cubic NaPbY (space group No. 216) was studied in r2SCAN, where its calculated band gap E_g equals 0.92 eV. Within r2SCAN, HfTiNi2Ir4 (space group I4/mmm) is found to have a mean atomic volume of 14.0 A^3/atom. monoclinic Mn3Na2S4 (space group No. 8) was studied in r2SCAN+rVV10, where its maximum local magnetic moment equals 4.00 μ_B and its saturation magnetic polarisation J_s equals 0.31 T. Within r2SCAN+rVV10, monoclinic CsSi (space group No. 15) is found to have a formation energy of -0.18 eV atom⁻¹.